Relaxed structures from a DFT study of interstitial Na at the threading edge (a-type) dislocation in AlN (P63mc)

They can include metastable forms and reference structures, such as a clean host or a free molecule. Learned potentials proposed many of the starting structures, and made any amorphous part.

The defect in the perfect supercell (Al336N336Na, net moment 1 μB), relaxed in r2SCAN:
673
Lattice="17.088 -18.8346 0 20.1949 18.8346 0 0 0 9.9566" pbc="T T T"
Na 15.95 -16.385 0.922
N 15.556 -14.348 1.878
N 18.632 -14.34 1.903
N 21.752 -14.347 1.875
N 10.869 -11.658 1.886
N 13.973 -11.652 1.887
N 23.306 -11.657 1.882
N 17.087 -11.648 1.891
N 20.204 -11.649 1.884
N 9.318 -8.969 1.882
N 12.422 -8.963 1.884
N 15.533 -8.963 1.884
N 18.643 -8.963 1.886
N 21.752 -8.963 1.883
N 24.857 -8.968 1.883
N 7.767 -6.281 1.879
N 10.872 -6.276 1.881
N 13.98 -6.275 1.883
N 17.088 -6.275 1.883
N 20.196 -6.275 1.884
N 23.303 -6.276 1.883
N 26.408 -6.279 1.883
N 29.513 -6.283 1.884
N 6.216 -3.592 1.875
N 9.321 -3.588 1.878
N 12.428 -3.586 1.88
N 15.535 -3.586 1.882
N 18.641 -3.586 1.883
N 21.748 -3.586 1.883
N 24.853 -3.588 1.884
N 27.958 -3.591 1.884
N 31.064 -3.594 1.886
N 1.553 -0.89 1.871
N 4.668 -0.903 1.863
N 7.771 -0.898 1.875
N 10.877 -0.897 1.878
N 13.982 -0.896 1.881
N 17.088 -0.896 1.882
N 20.194 -0.896 1.883
N 23.299 -0.897 1.883
N 26.404 -0.898 1.884
N 29.508 -0.9 1.885
N 32.611 -0.904 1.891
N 35.715 -0.897 1.903
N 3.099 1.788 1.87
N 6.224 1.797 1.873
N 9.328 1.794 1.877
N 12.431 1.794 1.88
N 15.536 1.794 1.881
N 18.641 1.793 1.882
N 21.745 1.793 1.883
N 24.85 1.793 1.884
N 27.953 1.793 1.885
N 31.056 1.794 1.887
N 34.183 1.771 1.878
N 7.772 4.486 1.878
N 10.877 4.484 1.88
N 13.983 4.484 1.881
N 17.088 4.483 1.881
N 20.193 4.483 1.882
N 23.299 4.483 1.883
N 26.404 4.483 1.884
N 29.509 4.484 1.886
N 32.615 4.487 1.895
N 9.323 7.175 1.881
N 12.428 7.173 1.881
N 15.534 7.172 1.881
N 18.64 7.172 1.881
N 21.747 7.172 1.882
N 24.853 7.172 1.882
N 27.959 7.173 1.884
N 10.874 9.864 1.882
N 13.98 9.861 1.882
N 17.087 9.861 1.882
N 20.194 9.86 1.881
N 23.3 9.86 1.88
N 26.408 9.861 1.881
N 15.531 12.548 1.883
N 18.64 12.549 1.882
N 21.747 12.549 1.879
N 24.856 12.548 1.878
N 17.082 15.231 1.884
N 20.192 15.239 1.875
N 23.303 15.234 1.873
Al 3.114 -1.798 2.448
Al 4.666 0.891 2.447
Al 13.965 -15.24 2.491
Al 20.199 -15.249 2.455
Al 21.754 -12.555 2.471
Al 12.42 -12.549 2.479
Al 15.53 -12.541 2.474
Al 18.654 -12.536 2.473
Al 10.87 -9.862 2.474
Al 13.977 -9.853 2.475
Al 17.088 -9.853 2.478
Al 20.2 -9.857 2.474
Al 23.304 -9.864 2.472
Al 26.409 -9.867 2.471
Al 9.319 -7.174 2.47
Al 12.425 -7.168 2.472
Al 15.534 -7.168 2.473
Al 18.642 -7.169 2.474
Al 21.75 -7.171 2.473
Al 24.855 -7.176 2.473
Al 27.96 -7.179 2.473
Al 4.663 -4.49 2.465
Al 7.768 -4.486 2.467
Al 10.873 -4.482 2.469
Al 13.98 -4.481 2.471
Al 17.088 -4.481 2.472
Al 20.194 -4.482 2.473
Al 23.3 -4.484 2.473
Al 26.405 -4.487 2.473
Al 29.51 -4.491 2.474
Al 6.216 -1.796 2.462
Al 9.322 -1.793 2.466
Al 12.428 -1.792 2.469
Al 15.534 -1.792 2.471
Al 18.64 -1.792 2.472
Al 21.746 -1.793 2.473
Al 24.85 -1.795 2.473
Al 27.954 -1.798 2.474
Al 31.057 -1.803 2.478
Al 34.163 -1.818 2.473
Al 1.51 0.92 2.453
Al 7.773 0.896 2.464
Al 10.878 0.897 2.468
Al 13.983 0.897 2.47
Al 17.088 0.897 2.471
Al 20.192 0.897 2.472
Al 23.297 0.896 2.473
Al 26.4 0.895 2.474
Al 29.501 0.892 2.476
Al 32.605 0.891 2.475
Al 6.218 3.586 2.465
Al 9.324 3.587 2.468
Al 12.429 3.587 2.47
Al 15.535 3.587 2.471
Al 18.64 3.586 2.471
Al 21.745 3.586 2.472
Al 24.85 3.586 2.473
Al 27.954 3.587 2.475
Al 31.057 3.588 2.479
Al 7.77 6.278 2.47
Al 10.875 6.277 2.47
Al 13.981 6.276 2.471
Al 17.087 6.276 2.471
Al 20.193 6.276 2.471
Al 23.299 6.276 2.472
Al 26.404 6.277 2.473
Al 29.51 6.279 2.475
Al 12.426 8.965 2.471
Al 15.533 8.965 2.471
Al 18.64 8.965 2.471
Al 21.747 8.966 2.47
Al 24.853 8.966 2.471
Al 27.96 8.968 2.472
Al 13.978 11.653 2.473
Al 17.087 11.653 2.472
Al 20.195 11.654 2.47
Al 23.302 11.655 2.468
Al 26.409 11.656 2.469
Al 15.528 14.338 2.474
Al 18.642 14.342 2.471
Al 21.75 14.345 2.465
Al 20.197 17.036 2.455
N 17.002 -16.993 2.66
Al 17.132 -15.136 2.692
Al 35.654 0.801 2.692
N 3.131 -1.824 4.341
N 4.697 0.888 4.341
N 13.975 -15.246 4.384
N 20.203 -15.23 4.351
N 12.422 -12.552 4.378
N 15.522 -12.531 4.375
N 18.655 -12.526 4.372
N 21.754 -12.548 4.372
N 10.872 -9.864 4.373
N 13.976 -9.851 4.373
N 17.087 -9.854 4.376
N 20.2 -9.851 4.373
N 23.304 -9.862 4.372
N 26.409 -9.866 4.371
N 9.321 -7.176 4.37
N 12.426 -7.169 4.371
N 15.534 -7.168 4.373
N 18.642 -7.168 4.373
N 21.749 -7.169 4.372
N 24.854 -7.174 4.372
N 27.959 -7.178 4.372
N 4.67 -4.499 4.363
N 7.771 -4.488 4.366
N 10.876 -4.483 4.369
N 13.982 -4.481 4.371
N 17.088 -4.481 4.372
N 20.194 -4.481 4.372
N 23.3 -4.483 4.372
N 26.405 -4.486 4.373
N 29.509 -4.49 4.373
N 6.223 -1.8 4.362
N 9.326 -1.795 4.366
N 12.43 -1.793 4.369
N 15.535 -1.793 4.37
N 18.641 -1.792 4.371
N 21.746 -1.793 4.372
N 24.85 -1.795 4.373
N 27.954 -1.798 4.374
N 31.057 -1.801 4.377
N 34.155 -1.824 4.373
N 7.783 0.894 4.363
N 10.882 0.896 4.367
N 13.984 0.897 4.369
N 17.088 0.897 4.371
N 20.193 0.896 4.371
N 23.297 0.896 4.372
N 26.399 0.894 4.373
N 29.498 0.892 4.373
N 32.593 0.892 4.375
N 6.222 3.589 4.365
N 9.326 3.588 4.367
N 12.43 3.587 4.369
N 15.535 3.587 4.37
N 18.641 3.586 4.371
N 21.746 3.586 4.372
N 24.851 3.586 4.373
N 27.956 3.586 4.374
N 31.061 3.588 4.378
N 7.771 6.28 4.369
N 10.876 6.277 4.37
N 13.981 6.276 4.37
N 17.087 6.276 4.371
N 20.193 6.275 4.371
N 23.3 6.275 4.371
N 26.406 6.276 4.372
N 29.512 6.278 4.375
N 12.426 8.966 4.371
N 15.533 8.965 4.371
N 18.64 8.964 4.371
N 21.747 8.964 4.37
N 24.855 8.965 4.37
N 27.962 8.966 4.371
N 13.976 11.652 4.372
N 17.084 11.652 4.371
N 20.194 11.652 4.369
N 23.303 11.652 4.368
N 26.412 11.652 4.368
N 15.523 14.336 4.373
N 18.636 14.339 4.372
N 21.75 14.339 4.365
N 20.183 17.022 4.351
N 1.633 0.849 4.452
Al 17.091 -17.044 4.648
N 17.096 -15.128 4.567
N 35.629 0.828 4.567
Al 1.571 -0.952 4.921
Al 4.665 -0.901 4.944
Al 3.162 1.803 4.921
Al 15.495 -14.303 5.013
Al 18.698 -14.299 5.01
Al 21.762 -14.346 4.956
Al 10.866 -11.654 4.965
Al 23.308 -11.656 4.961
Al 13.968 -11.638 4.962
Al 17.094 -11.648 4.963
Al 20.208 -11.64 4.966
Al 9.317 -8.967 4.961
Al 12.421 -8.959 4.962
Al 15.533 -8.959 4.963
Al 18.645 -8.96 4.963
Al 21.754 -8.961 4.963
Al 24.857 -8.968 4.961
Al 7.767 -6.279 4.958
Al 10.871 -6.274 4.96
Al 13.979 -6.273 4.961
Al 17.088 -6.273 4.962
Al 20.196 -6.274 4.962
Al 23.303 -6.276 4.962
Al 26.407 -6.28 4.962
Al 29.512 -6.284 4.962
Al 6.216 -3.592 4.953
Al 9.321 -3.587 4.956
Al 12.427 -3.585 4.959
Al 15.534 -3.585 4.96
Al 18.641 -3.585 4.961
Al 21.747 -3.586 4.962
Al 24.853 -3.588 4.962
Al 27.957 -3.592 4.963
Al 31.062 -3.597 4.963
Al 35.712 -0.974 5.01
Al 7.772 -0.898 4.953
Al 10.876 -0.897 4.957
Al 13.982 -0.896 4.959
Al 17.088 -0.896 4.96
Al 20.193 -0.896 4.961
Al 23.298 -0.897 4.962
Al 26.402 -0.899 4.963
Al 29.506 -0.903 4.964
Al 32.614 -0.91 4.963
Al 6.231 1.791 4.95
Al 9.329 1.793 4.956
Al 12.431 1.794 4.958
Al 15.535 1.794 4.96
Al 18.64 1.793 4.961
Al 21.744 1.793 4.961
Al 24.848 1.793 4.962
Al 27.948 1.792 4.963
Al 31.043 1.791 4.963
Al 34.114 1.802 5.013
Al 7.774 4.485 4.957
Al 10.877 4.484 4.958
Al 13.982 4.483 4.96
Al 17.087 4.483 4.96
Al 20.193 4.483 4.961
Al 23.298 4.483 4.961
Al 26.402 4.484 4.963
Al 29.505 4.486 4.966
Al 32.608 4.491 4.972
Al 9.323 7.175 4.96
Al 12.428 7.173 4.96
Al 15.534 7.172 4.96
Al 18.64 7.172 4.96
Al 21.746 7.172 4.96
Al 24.852 7.173 4.961
Al 27.957 7.175 4.963
Al 10.874 9.863 4.961
Al 13.979 9.86 4.961
Al 17.086 9.86 4.961
Al 20.194 9.86 4.96
Al 23.301 9.861 4.959
Al 26.407 9.862 4.96
Al 15.53 12.544 4.963
Al 18.64 12.546 4.961
Al 21.749 12.548 4.957
Al 24.858 12.548 4.956
Al 17.077 15.223 4.966
Al 20.196 15.231 4.956
Al 23.312 15.231 4.95
N 1.562 -0.992 6.793
N 4.663 -0.9 6.848
N 3.192 1.831 6.793
N 15.485 -14.311 6.89
N 18.69 -14.316 6.881
N 21.767 -14.339 6.857
N 10.866 -11.655 6.865
N 23.309 -11.653 6.86
N 13.965 -11.638 6.861
N 17.094 -11.65 6.864
N 20.203 -11.645 6.867
N 9.317 -8.968 6.861
N 12.42 -8.959 6.861
N 15.533 -8.962 6.864
N 18.645 -8.961 6.863
N 21.753 -8.962 6.862
N 24.858 -8.967 6.861
N 7.767 -6.281 6.857
N 10.871 -6.275 6.859
N 13.98 -6.274 6.861
N 17.088 -6.274 6.862
N 20.196 -6.274 6.862
N 23.303 -6.276 6.862
N 26.408 -6.279 6.862
N 29.513 -6.283 6.862
N 6.217 -3.593 6.853
N 9.322 -3.588 6.856
N 12.428 -3.586 6.859
N 15.535 -3.586 6.86
N 18.641 -3.586 6.861
N 21.748 -3.586 6.861
N 24.853 -3.588 6.862
N 27.958 -3.591 6.863
N 31.063 -3.597 6.863
N 35.722 -0.959 6.881
N 7.773 -0.898 6.853
N 10.878 -0.897 6.857
N 13.983 -0.896 6.859
N 17.088 -0.896 6.86
N 20.194 -0.896 6.861
N 23.299 -0.897 6.862
N 26.403 -0.899 6.863
N 29.508 -0.901 6.864
N 32.616 -0.909 6.865
N 6.239 1.795 6.85
N 9.333 1.795 6.855
N 12.433 1.794 6.858
N 15.536 1.794 6.859
N 18.641 1.793 6.86
N 21.745 1.793 6.861
N 24.848 1.793 6.862
N 27.948 1.793 6.863
N 31.041 1.794 6.862
N 34.115 1.815 6.89
N 7.778 4.488 6.856
N 10.879 4.485 6.858
N 13.983 4.483 6.859
N 17.088 4.483 6.86
N 20.193 4.483 6.86
N 23.298 4.483 6.861
N 26.402 4.483 6.862
N 29.506 4.485 6.865
N 32.605 4.492 6.873
N 9.324 7.176 6.859
N 12.429 7.173 6.86
N 15.534 7.172 6.86
N 18.64 7.171 6.86
N 21.746 7.171 6.86
N 24.852 7.172 6.86
N 27.958 7.173 6.862
N 10.874 9.864 6.861
N 13.98 9.861 6.861
N 17.086 9.859 6.86
N 20.193 9.859 6.859
N 23.301 9.858 6.859
N 26.408 9.86 6.859
N 15.53 12.546 6.862
N 18.638 12.545 6.86
N 21.749 12.543 6.856
N 24.858 12.544 6.856
N 17.078 15.23 6.867
N 20.193 15.223 6.857
N 23.312 15.222 6.85
N 17.121 -17.062 7.039
Al 1.682 0.821 7.212
Al 17.091 -15.185 7.348
Al 35.675 0.86 7.348
Al 15.525 -12.512 7.446
Al 26.409 -9.867 7.45
Al 9.319 -7.173 7.449
Al 4.668 -4.497 7.444
Al 7.769 -4.486 7.445
Al 10.874 -4.481 7.448
Al 13.981 -4.48 7.449
Al 3.119 -1.82 7.446
Al 6.218 -1.797 7.439
Al 9.323 -1.794 7.445
Al 12.429 -1.792 7.448
Al 15.535 -1.792 7.449
Al 4.688 0.897 7.446
Al 7.781 0.895 7.444
Al 10.881 0.897 7.447
Al 13.983 0.897 7.448
Al 17.088 0.897 7.449
Al 32.578 0.88 7.446
Al 6.226 3.587 7.443
Al 9.327 3.587 7.446
Al 12.43 3.587 7.448
Al 15.535 3.587 7.449
Al 18.64 3.586 7.45
Al 7.771 6.279 7.448
Al 10.876 6.277 7.448
Al 13.981 6.276 7.449
Al 17.087 6.276 7.449
Al 20.193 6.276 7.449
Al 23.299 6.276 7.45
Al 12.426 8.965 7.45
Al 15.533 8.964 7.45
Al 18.64 8.964 7.449
Al 21.747 8.965 7.449
Al 24.854 8.966 7.449
Al 20.194 11.652 7.448
Al 23.303 11.652 7.447
Al 26.41 11.654 7.447
Al 21.753 14.337 7.443
Al 13.958 -15.235 7.476
Al 20.222 -15.246 7.452
Al 21.757 -12.551 7.45
Al 12.419 -12.546 7.455
Al 18.655 -12.538 7.475
Al 10.869 -9.86 7.452
Al 17.091 -9.852 7.452
Al 20.2 -9.855 7.454
Al 23.305 -9.863 7.451
Al 13.973 -9.847 7.452
Al 12.424 -7.166 7.45
Al 15.534 -7.167 7.451
Al 18.643 -7.168 7.452
Al 21.75 -7.17 7.452
Al 24.855 -7.175 7.451
Al 27.96 -7.179 7.451
Al 17.088 -4.48 7.451
Al 20.194 -4.481 7.451
Al 23.3 -4.484 7.451
Al 26.405 -4.487 7.452
Al 29.509 -4.492 7.452
Al 18.64 -1.792 7.45
Al 21.746 -1.793 7.451
Al 24.85 -1.795 7.452
Al 27.954 -1.799 7.452
Al 31.058 -1.806 7.452
Al 34.165 -1.817 7.475
Al 20.192 0.897 7.45
Al 23.296 0.896 7.451
Al 26.397 0.894 7.452
Al 29.494 0.892 7.453
Al 21.745 3.586 7.45
Al 24.849 3.586 7.451
Al 27.952 3.586 7.453
Al 31.054 3.587 7.455
Al 26.404 6.277 7.451
Al 29.509 6.28 7.453
Al 27.96 8.968 7.45
Al 13.977 11.652 7.451
Al 17.086 11.652 7.451
Al 15.527 14.337 7.454
Al 18.639 14.337 7.45
Al 20.206 17.014 7.452
N 1.79 0.759 9.08
Al 17.289 -17.159 9.169
N 17.065 -15.201 9.256
N 21.75 -12.555 9.35
N 15.525 -12.481 9.343
N 26.408 -9.866 9.349
N 9.321 -7.176 9.348
N 12.425 -7.167 9.35
N 4.67 -4.501 9.343
N 7.772 -4.489 9.345
N 10.875 -4.482 9.347
N 13.982 -4.481 9.349
N 3.127 -1.831 9.345
N 6.226 -1.802 9.338
N 9.327 -1.795 9.344
N 12.431 -1.793 9.347
N 15.535 -1.792 9.349
N 18.641 -1.792 9.35
N 4.701 0.896 9.345
N 7.785 0.895 9.343
N 10.882 0.896 9.346
N 13.984 0.897 9.348
N 17.088 0.897 9.349
N 20.193 0.897 9.35
N 32.55 0.865 9.343
N 35.676 0.891 9.256
N 6.221 3.59 9.343
N 9.326 3.588 9.346
N 12.43 3.587 9.348
N 15.535 3.587 9.348
N 18.64 3.586 9.349
N 21.746 3.586 9.35
N 7.77 6.28 9.348
N 10.875 6.278 9.348
N 13.981 6.277 9.349
N 17.087 6.276 9.349
N 20.194 6.276 9.349
N 23.3 6.276 9.35
N 12.426 8.966 9.35
N 15.533 8.966 9.35
N 18.64 8.965 9.349
N 21.747 8.964 9.348
N 24.855 8.965 9.349
N 27.962 8.966 9.35
N 20.193 11.653 9.348
N 23.302 11.652 9.347
N 26.412 11.652 9.347
N 18.64 14.345 9.35
N 21.748 14.34 9.343
N 13.985 -15.251 9.383
N 20.194 -15.254 9.352
N 12.426 -12.554 9.357
N 18.64 -12.555 9.373
N 10.872 -9.864 9.352
N 20.196 -9.861 9.354
N 23.302 -9.864 9.351
N 13.973 -9.844 9.352
N 17.091 -9.848 9.352
N 15.534 -7.166 9.351
N 18.643 -7.167 9.351
N 21.748 -7.172 9.351
N 24.854 -7.175 9.351
N 27.959 -7.178 9.35
N 17.088 -4.48 9.35
N 20.195 -4.481 9.351
N 23.3 -4.484 9.351
N 26.404 -4.487 9.351
N 29.508 -4.492 9.352
N 21.746 -1.793 9.35
N 24.85 -1.795 9.351
N 27.953 -1.799 9.352
N 31.053 -1.808 9.352
N 34.172 -1.796 9.373
N 23.296 0.896 9.351
N 26.397 0.894 9.351
N 29.49 0.891 9.353
N 24.851 3.586 9.351
N 27.956 3.586 9.353
N 31.064 3.585 9.357
N 26.406 6.276 9.351
N 29.513 6.277 9.353
N 13.978 11.655 9.351
N 17.086 11.655 9.35
N 15.529 14.344 9.354
N 20.199 17.043 9.352
Al 18.619 -14.38 9.942
Al 21.75 -14.354 9.933
Al 15.535 -14.243 9.862
Al 10.867 -11.656 9.943
Al 20.2 -11.658 9.943
Al 23.304 -11.66 9.938
Al 13.961 -11.626 9.947
Al 17.101 -11.632 9.949
Al 9.317 -8.967 9.939
Al 12.419 -8.955 9.942
Al 15.534 -8.956 9.941
Al 18.647 -8.958 9.942
Al 21.751 -8.966 9.941
Al 24.856 -8.97 9.94
Al 7.767 -6.28 9.936
Al 10.871 -6.273 9.938
Al 13.979 -6.272 9.939
Al 17.089 -6.272 9.94
Al 20.197 -6.274 9.941
Al 23.302 -6.277 9.94
Al 26.407 -6.281 9.94
Al 29.512 -6.285 9.941
Al 6.216 -3.592 9.931
Al 9.321 -3.587 9.935
Al 12.427 -3.585 9.937
Al 15.534 -3.584 9.939
Al 18.641 -3.585 9.94
Al 21.747 -3.586 9.94
Al 24.852 -3.589 9.941
Al 27.957 -3.593 9.941
Al 31.062 -3.6 9.943
Al 1.577 -0.895 9.915
Al 4.669 -0.903 9.92
Al 7.772 -0.898 9.931
Al 10.877 -0.896 9.935
Al 13.982 -0.896 9.937
Al 17.088 -0.896 9.939
Al 20.193 -0.896 9.94
Al 23.298 -0.897 9.94
Al 26.401 -0.9 9.941
Al 29.504 -0.905 9.942
Al 32.604 -0.925 9.949
Al 35.743 -0.865 9.942
Al 34.082 1.737 9.863
Al 3.116 1.77 9.915
Al 6.234 1.794 9.932
Al 9.33 1.794 9.935
Al 12.432 1.794 9.937
Al 15.535 1.794 9.938
Al 18.64 1.794 9.939
Al 21.744 1.793 9.94
Al 24.846 1.793 9.941
Al 27.944 1.792 9.943
Al 31.029 1.791 9.947
Al 7.771 4.485 9.935
Al 10.877 4.484 9.937
Al 13.982 4.483 9.938
Al 17.087 4.483 9.939
Al 20.193 4.483 9.939
Al 23.298 4.483 9.94
Al 26.402 4.484 9.941
Al 29.507 4.485 9.943
Al 9.322 7.174 9.938
Al 12.428 7.173 9.938
Al 15.534 7.172 9.939
Al 18.64 7.172 9.939
Al 21.746 7.173 9.939
Al 24.852 7.173 9.939
Al 27.958 7.175 9.941
Al 10.873 9.863 9.939
Al 13.98 9.861 9.939
Al 17.087 9.861 9.939
Al 20.193 9.861 9.938
Al 23.3 9.861 9.937
Al 26.407 9.862 9.938
Al 15.532 12.549 9.94
Al 24.858 12.547 9.935
Al 18.641 12.551 9.938
Al 21.748 12.55 9.935
Al 17.088 15.239 9.943
Al 20.198 15.245 9.933
Al 23.31 15.227 9.933
Al 32.614 4.488 9.953
